Calculated properties

Sn₃GeSi₂N₈ [R3m, no. 160], C atom occupying a N lattice site (next to 2 Si and 2 Sn), on 1 of 16 sublattice sites; OFR2 (remark: doubtful: it includes the strain energy of another functional's geometry); substitution energy 2.97 eV